Calculated properties

aqueous reaction Si(CH$_3$)(OH)$_2$-OSiH$_3$ + H2O (Si–O cleavage, low-k organosilicate cluster model), pure water, 3 explicit water molecules added, via the associative pathway; r2SCAN-D4/SMD//B3LYP-D4 (remark: this method missed its lab check); Gibbs energy barrier at 25 °C (largest rise from the reactants or any minimum reached first): 94.2 kJ/mol; log10 of the Eyring rate per bond in s⁻¹ (25 °C, in pure water): -3.7
missing O atom near the interface of SiO$_2$ with 4H-SiC(11-20), layer: amorphous SiO$_2$, distance from interface 1: 4.9 Å, bonded atoms: 2 Si; r2SCAN (remark: one site in one model; shallow levels aren't counted); stable charge with the Fermi level at the VBM of 4H-SiC: 2 e; stable charge with the Fermi level at the CBM of 4H-SiC: 0.00 e